Computed values

DFT (PBEsol) run on Sn2CS (P63/mmc) finished: mean density of states in a window of roughly ±0.2 eV centred on E_F = 0.317 states/eV per atom
TPSS run on BaZrTe3 (P63/mmc, no. 194) finished: mean density of states in a window of roughly ±0.2 eV centred on E_F = 0.386 states/eV per atom